Within r2SCAN+rVV10, bis(ethylbenzene)molybdenum adsorbed on bare Pt(111) (1.07 nm² cell) (remark: crowded by its periodic images; the adsorbed molecule has a nearly broken bond) is found to have a shortest distance from the molecule's Mo to the surface's Pt of 2.60 angstrom, a shortest distance from the molecule's C to the surface's Pt of 2.08 angstrom, a maximum relative elongation of the molecule's Mo–C bonds on adsorption of 57 % and a net charge of the adsorbed molecule by Bader charge analysis of 0.67 e.